First-principles data

crystal; theory; remark; E_m(Zn_i) along [1-45], interstitial or interstitialcy [eV]
in-plane diffusion of Zn in the Σ = 7 (321)[-111] symmetric tilt grain boundary of Rh (fcc); DFT-PBEsol; "the same calculation in r2SCAN missed its lab check; may depend on the cell's width"; 1.82